Computed values

compound, space group, case, method, result
Ca2Ta2O7, Fd-3m, "Na substituting for Ca, 1 in 8", MACE-MPA-0 (machine-learned potential), substitution energy 3.34 eV
tetragonal FrNa2SbS4, #121, "(100) facet, slab thickness = 11.0 Å", DFT-PBEsol, electron affinity 3.67 eV